Computed values

rev-vdW-DF2 run on solid C3H12BN (SMILES [BH3-][NH2+]CCC), molecular crystal, space group P21/c, 4 formula units per primitive cell finished: average B-N bond distance = 1.598 Å, nearest B–H distance between neighboring molecules = 2.42 Å, shortest intermolecular H···H distance = 1.80 Å, nearest N–B distance between neighboring molecules = 3.35 Å